{"compound": "LiSc2NbO6", "space_group": "R3", "system": "biaxially strained by +1.5% in the (0001) plane", "method": "HSE", "computed lowest direct bandgap [eV]": 5.525, "E_strain [meV per atom]": 5.243, "avg. in-plane stress (+ = tension) [GPa]": 4.770}
{"compound": "Zr2PdN", "space_group": "R-3m", "method": "r2SCAN+rVV10", "formation enthalpy [eV atom⁻¹]": -1.22}
{"compound": "MgTiIrAl", "space_group": "F-43m", "system": "+0.8% biaxial strain in the (001) plane", "method": "TASK", "computed VBM–CBM gap [eV]": 1.24}
{"compound": "1T-HfSe2", "space_group": "P-3m1", "system": "-0.8% uniaxial strain along [11-20]", "method": "PBE0", "computed VBM–CBM gap [eV]": 1.87, "experiment": "HfSe2 (P-3m1): band gap = 1.13 eV (n-type)"}
{"compound": "Tl2BaSn2Te4", "space_group": "C2/m", "system": "uniaxial strain ∥ [010]: -1.5%", "method": "r²SCAN", "V/N [Å³ per atom]": 36.9}
{"compound": "WSi", "space_group": "P4/nmm", "method": "HSE", "V/N [Å³ per atom]": 13.9}
{"compound": "cadmium nitride (Cd3N2)", "space_group": "C2/m", "method": "HSE", "D(E) averaged from about 0.4 eV below to about 0.4 eV above EF [states/eV per atom]": 0.047}
{"compound": "Cs2AgAs", "space_group": "Cmcm", "system": "under biaxial strain of +4.5% in the (001) plane, other dimensions fixed", "method": "HISS+SOC", "computed lowest direct bandgap [eV]": 1.632}
{"compound": "BaAs", "space_group": "P-6m2", "method": "PET-OMAD-S (machine-learned potential)", "remark": "without LO-TO splitting", "maximum zone-center phonon frequency (no LO-TO splitting) [cm^-1]": 172}
{"compound": "half-Heusler YPdSb", "space_group": "F-43m", "system": "-3.6% biaxial strain in the (001) plane", "method": "r²SCAN", "V/N [Å³ per atom]": 22.8}
{"compound": "HfSSe", "space_group": "P3m1", "system": "biaxially strained by -1.6% in the (0001) plane", "method": "PET-OMat-S+D3(BJ) (machine-learned potential)", "E_strain [meV per atom]": 5.448, "avg. in-plane stress (+ = tension) [GPa]": -2.422}
{"compound": "HfTe", "space_group": "I4_1md", "method": "GGA-PBEsol", "V/N [Å³ per atom]": 22.7}
{"compound": "V3Pd4", "space_group": "P6/mmm", "method": "r²SCAN", "computed VBM–CBM gap [eV]": 0.00}
{"compound": "MgZnGeSeS3", "space_group": "P1", "method": "GGA-PBEsol", "V/N [Å³ per atom]": 22.0}
{"compound": "Mg2ZnO3", "space_group": "P4/nmm", "system": "+3% uniaxial strain along [100], other dimensions held", "method": "vdW-DF2", "computed lowest direct bandgap [eV]": 2.381}
{"compound": "YScIn2N4", "space_group": "R-3m", "system": "+1.6% uniaxial strain along [0001]", "method": "DD-r2SCANH", "computed lowest direct bandgap [eV]": 3.091}
{"compound": "ScTi2PtN", "space_group": "I4/mcm", "method": "GGA-PBEsol", "intrinsic resistivity at 300 K [μΩ-cm]": 36.8}
{"compound": "ordered VSe0.75S1.25", "space_group": "Cm", "method": "rVV10", "bulk elastic modulus [GPa]": 40}
{"compound": "Cu7Al", "space_group": "Fm-3m", "method": "optB88-vdW", "formation enthalpy [eV atom⁻¹]": -0.09}
{"compound": "gallium monosulfide (GaS)", "space_group": "R-3m", "system": "uniaxially strained by -1.5% along [0001], zero transverse strain", "method": "r2SCAN+D3(BJ)", "E_strain [meV per atom]": 1.005, "uniaxial stress (tension positive) [GPa]": -0.740}
{"compound": "Ir2NiGa", "space_group": "P4/mmm", "method": "optB86b-vdW", "D(E) averaged from about 0.2 eV below to about 0.2 eV above EF [states/eV per atom]": 0.827, "Fermi velocity averaged over the Fermi surface [10⁵ m/s]": 3.234}
{"compound": "MoVN", "space_group": "P3m1", "method": "r²SCAN", "basal-plane resistivity due to electron-phonon scattering at 300 K [μΩ-cm]": 28.42, "phonon-induced electrical resistivity in the c direction at 300 K [μΩ-cm]": 20.21, "EPC constant λ": 0.906, "average distance an electron travels between collisions at 300 K [nm]": 2.685}
{"compound": "CsInO2", "space_group": "R-3m", "method": "r²SCAN", "computed VBM–CBM gap [eV]": 2.69}
{"compound": "wurtzite beryllium telluride", "system": "biaxially strained by -0.75% in the (11-20) plane", "method": "vdW-DF3-opt1", "V/N [Å³ per atom]": 22.1}
{"compound": "NiAs-type IrSn", "space_group": "P6_3/mmc", "system": "biaxially strained by +0.5% in the (11-20) plane", "method": "GGA-PBEsol", "D(E) averaged from about 0.2 eV below to about 0.2 eV above EF [states/eV per atom]": 0.386, "Fermi velocity averaged over the Fermi surface [10⁵ m/s]": 7.878, "E_strain [meV per atom]": 0.642, "avg. in-plane stress (+ = tension) [GPa]": 0.993}
{"compound": "Ti2RhPtGa2", "space_group": "P-6m2", "system": "biaxially strained by +1.6% in the (0001) plane", "method": "SevenNet-l3i5 (machine-learned potential)", "remark": "without LO-TO splitting", "maximum zone-center phonon frequency (no LO-TO splitting) [cm^-1]": 219}
{"compound": "TiVTa2C4", "space_group": "P2/m", "method": "PET-MAD-S 1.6 (machine-learned potential)", "V/N [Å³ per atom]": 10.3}
{"compound": "NaLuPoTe", "space_group": "R-3m", "system": "2 + 2 superlattice", "method": "GGA-PBEsol", "average electron effective mass [m0]": 0.42}
{"compound": "ordered Sc2TiMg0.5Zn0.5N", "space_group": "I4/mmm", "method": "MACE-MPA-0 (machine-learned potential)", "V/N [Å³ per atom]": 16.7}
{"compound": "Sn2TiO4", "space_group": "P-3m1", "method": "optB86b-vdW", "V/N [Å³ per atom]": 16.9}
{"compound": "CaPbTe2", "space_group": "R-3m", "method": "DFT-LDA", "θD^el [K]": 206.8}
{"compound": "Pt2Cu5Ni", "space_group": "I4/mmm", "method": "r²SCAN", "V/N [Å³ per atom]": 12.4}